Calculated properties

Calculations on the reaction Si-H + HBr → Si-Br + H2 of one molecule with one Si-H bond in hydrogenated amorphous silicon nitride (SiN:H) with 20% H (modelled as Si44N62H26) (at one 1.48 Å bond picked for a low transition state, with the attacked Si bonded to H at 1.48, N at 1.72, N at 1.73 and N at 1.75 Å, and the leaving H to 1 Si, in the product) with r2SCAN+rVV10 (remark: the glass is a bond-switching model) yield a Bader charge of the attacked Si of 3.00 e and a Bader charge of the molecule's Br of -0.70 e.